First-principles data

crystal  theory  interface energy [J/m²]
WNi4/ZnSe(001) contact  r2SCAN  1.53
Zr2Si on Si(110), with segregated In  r2SCAN  0.81
AuGa/Si(100) contact  r2SCAN  0.72
Ru2B3 on AlN(10-10)  r2SCAN  2.38
Ti3Pd5 on GaAs(110)  r2SCAN  0.36
Zr6FeAl2 on β-Ga2O3(001)  r2SCAN  -2.74
WNi4/GaAs(110) contact  r2SCAN  0.93
ZrPt3/Ge(111) contact  r2SCAN  0.10
TiSi on Si(001), with segregated Ir  r2SCAN  1.10
WNi4/AlGaN2(0001) contact  r2SCAN  1.81
CoSi2/Si(111) contact, with interfacial N  r2SCAN  0.39
TiPt3/Si(100) contact  r2SCAN  -0.03
ZrVSi/AlN(0001) contact  r2SCAN  1.91
NbRh/ZnS(110) contact  r2SCAN  0.79
YIr2/ZnO(10-10) contact  r2SCAN  -0.83
ZrSi on H-terminated diamond(001)  r2SCAN  2.12
VSi2/AlSb(110) contact  r2SCAN  1.35
ZrN/Ge(111) contact  r2SCAN  1.80
α-FeSi2/Si(100) contact, with interfacial Li  r2SCAN  0.94
TiRu on GaAs(110)  r2SCAN  1.13
Mo3Ga/AlGaN2(10-10) contact  r2SCAN  2.30
Ru/AlAs(001) contact  r2SCAN  1.34
Hf5Si3 on Si(001), with segregated Ca  r2SCAN  0.69
Sc2Pt/4H-SiC(0001) contact  r2SCAN  1.13
Be on InAlAs2(001)  r2SCAN  1.56
Ta5Si3/Si(111) contact  r2SCAN  1.37
CrB/BP(110) contact  r2SCAN  3.10
CaGe/4H-SiC(0001) contact  r2SCAN  1.96
LaIr5/6H-SiC(0001) contact  r2SCAN  -0.40
Pt/ZnTe(110) contact  r2SCAN  0.44
ZrC/GaAs(100) contact  r2SCAN  0.69
CaAl2/4H-SiC(000-1) contact  r2SCAN  1.38